DFT results

Zr2Rh3Zn [P-3m1] by r2SCAN meta-GGA -> mean Bader charge (Zr) 1.68 e, mean Bader charge (Rh) -1.18 e, mean Bader charge (Zn) 0.19 e
orthorhombic La<sub>2</sub>MnGe<sub>4</sub> [#38] by r2SCAN meta-GGA -> elastic constant (C55) 54.0 GPa, elastic constant (C66) 42.8 GPa
orthorhombic Ni<sub>6</sub>In<sub>2</sub>AlSn<sub>3</sub> [#25] by r2SCAN meta-GGA -> volume 16.4 Å³ per atom
cubic Rb<sub>2</sub>LiNpCl<sub>6</sub> [#225] by r²SCAN+rVV10 shifted to the HSE06 gap -> refractive index at long wavelengths 1.67, electronic permittivity 2.79, refractive index at 589 nm 1.69, Abbe number 42, onset of direct absorption at 1 per μm 4.70 eV, calculated onset above band gap 1.00 eV
rhombohedral Ba<sub>12</sub>Sr<sub>6</sub>Ca [#148] by r2SCAN meta-GGA -> states at the Fermi level per eV per atom of its element (Ba 5d) 1.02, states at the Fermi level per eV per atom of its element (Sr 4d) 0.68, states at the Fermi level per eV per atom of its element (Ca 3d) 0.60
orthorhombic Cs<sub>2</sub>CoFeSe<sub>4</sub> [#70] by r²SCAN+rVV10 -> energy above hull 15 meV/atom, cohesive energy 3.65 eV/atom, density 4.60 g/cm³
Ca3Au2Al7 [R-3m] by r2SCAN meta-GGA -> states at Fermi level with spin-orbit coupling 0.38 per eV per atom
tetragonal Ba<sub>3</sub>Zn<sub>2</sub> [#127] by r2SCAN meta-GGA -> volume 40.1 Å³ per atom
CsAgIn2I8 [P-3] by r²SCAN+rVV10 -> energy above hull 1 meV/atom, cohesive energy 2.52 eV/atom, density 4.92 g/cm³, formation energy with spin-orbit coupling -0.766 eV/atom
hexagonal RaAl(BO<sub>3</sub>)F<sub>2</sub> [#176] by HSE06 hybrid DFT -> calculated band gap 7.74 eV
tetragonal BaCa<sub>5</sub> [#123] by r2SCAN meta-GGA -> elastic constant (C11) 29.3 GPa, elastic constant (C12) 2.9 GPa, elastic constant (C13) 13.7 GPa, elastic constant (C33) 22.0 GPa, elastic constant (C44) 12.3 GPa, elastic constant (C66) 3.2 GPa
monoclinic K<sub>2</sub>Sr<sub>2</sub>NpO<sub>6</sub> [#12] by r²SCAN+U -> mean Bader charge (K) 0.84 e, mean Bader charge (Sr) 1.58 e, mean Bader charge (Np) 2.74 e, mean Bader charge (O) -1.26 e
hexagonal LiBa<sub>3</sub>N [#194] by r²SCAN+rVV10 -> formation energy -0.40 eV per atom
monoclinic Hf<sub>4</sub>Rh<sub>5</sub>Ir [#12] by r2SCAN meta-GGA -> colour CIELAB (L*) 77, colour CIELAB (a*) 1, colour CIELAB (b*) 5, colour CIELAB (C*) 5
Hf4InGaC2 [P-6m2] by r2SCAN meta-GGA -> mean Bader basin volume (Hf) 13.9 Å³, mean Bader basin volume (In) 27.4 Å³, mean Bader basin volume (Ga) 23.9 Å³, mean Bader basin volume (C) 14.1 Å³
monoclinic MgAg<sub>8</sub>Au<sub>2</sub> [#12] by r2SCAN meta-GGA -> resistivity times mean free path along worst axis 11.4 ×10⁻¹⁶ Ω m²
C16H11NOS [Cc] by r²SCAN+rVV10 -> field gradient Vzz (O) -17.5 ×10²¹ V/m², field gradient's asymmetry (O) 0.33, quadrupole coupling size (O) 10.8 MHz, highest NQR line (O) 3.18 MHz, field gradient Vzz (N) -9.16 ×10²¹ V/m², field gradient's asymmetry (N) 0.03
Ti6IrBi2 [P-62m] by r2SCAN meta-GGA -> plasma frequency 1.50 eV, rms Fermi velocity 2.22 ×10⁵ m/s, resistivity times mean free path 53.2 ×10⁻¹⁶ Ω m², lowest plasma frequency 1.23 eV, highest plasma frequency 1.92 eV, resistivity times mean free path along best axis 34.4 ×10⁻¹⁶ Ω m²
hexagonal Zr<sub>6</sub>PdTe<sub>2</sub> [#189] by r2SCAN meta-GGA -> reflectance (450 nm) 49 %, reflectance (550 nm) 56 %, reflectance (633 nm) 56 %, reflectance (650 nm) 56 %
Ca3MgIn2 [Cmmm] by r2SCAN meta-GGA -> quadrupole coupling size (In) 51.5 MHz, highest NQR line (In) 8.37 MHz
tetragonal YIrPdGe<sub>2</sub> [#119], 193Ir Mössbauer spectrum by r2SCAN meta-GGA -> isomer shift against Ir metal (Ir) -0.63 mm/s
rhombohedral RaSn<sub>3</sub>Br<sub>8</sub> [#166] by r²SCAN+rVV10 -> distance to the next valence band 0.09 eV
orthorhombic BaYPdTe<sub>3</sub> [#63] by r²SCAN+rVV10 -> nearest neighbours (Pd–Te) 2.67 Å, nearest neighbours (Y–Te) 3.02 Å, nearest neighbours (Ba–Te) 3.46 Å
tetragonal La<sub>2</sub>MgRh<sub>4</sub>Sb<sub>3</sub> [#115] by r2SCAN meta-GGA -> mean Bader basin volume (La) 22.3 Å³, mean Bader basin volume (Mg) 6.3 Å³, mean Bader basin volume (Rh) 23.0 Å³, mean Bader basin volume (Sb) 23.1 Å³
orthorhombic Cs<sub>2</sub>Pd<sub>2</sub>RhS<sub>4</sub> [#69] by r²SCAN+rVV10 -> electrons per atom (filled shells, S 3p) 4.6, band centre from the valence band top (filled shells, S 3p) -3.74 eV
SrCuAu4Al2 [R-3m] by r2SCAN meta-GGA -> plasma frequency 5.64 eV, rms Fermi velocity 8.31 ×10⁵ m/s, resistivity times mean free path 13.8 ×10⁻¹⁶ Ω m², lowest plasma frequency 2.88 eV, highest plasma frequency 6.61 eV, resistivity times mean free path along best axis 10.6 ×10⁻¹⁶ Ω m²
monoclinic Ca<sub>16</sub>PdAl<sub>12</sub> [#8] by r2SCAN meta-GGA -> mean Bader charge (Ca) 1.09 e, mean Bader charge (Pd) -2.33 e, mean Bader charge (Al) -1.25 e
Hf6RuAs2 [P-62m] by r2SCAN meta-GGA -> mean Bader basin volume (Hf) 16.7 Å³, mean Bader basin volume (Ru) 24.1 Å³, mean Bader basin volume (As) 24.3 Å³
tetragonal MgTiPdIn [#99] by r2SCAN meta-GGA -> field gradient Vzz (In) -4.97 ×10²¹ V/m², field gradient's asymmetry (In) 0.00, quadrupole coupling size (In) 92.8 MHz, highest NQR line (In) 15.5 MHz
triclinic Cs<sub>6</sub>U<sub>5</sub>O<sub>12</sub>(AsO<sub>4</sub>)<sub>4</sub> [#2] by r²SCAN shifted to the HSE06 gap -> onset of direct absorption at 1 per μm 4.23 eV, calculated onset above band gap 0.05 eV, onset of direct absorption at 10 per μm 4.68 eV, direct absorption at 589 nm 0.00 per μm, efficiency of an ideal solar cell 0.5 μm thick by direct absorption 0.0 %
tetragonal Mg<sub>4</sub>TiIn<sub>5</sub> [#123] by r2SCAN meta-GGA -> elastic constant (C11) 97.1 GPa, elastic constant (C12) 34.6 GPa, elastic constant (C13) 35.7 GPa, elastic constant (C33) 88.9 GPa, elastic constant (C44) 14.4 GPa, elastic constant (C66) 29.9 GPa
Rb2Ac2USe6 [C2/m] by r²SCAN+rVV10 -> electrons per atom (filled shells, Rb 4p) 6.0, band centre from the valence band top (filled shells, Rb 4p) -10.97 eV, electrons per atom (filled shells, Ac 6d) 1.8, electrons per atom (filled shells, Ac 5f) 0.4, band centre from the valence band top (filled shells, Ac 5f) -2.55 eV, electrons per atom (filled shells, U 6d) 2.3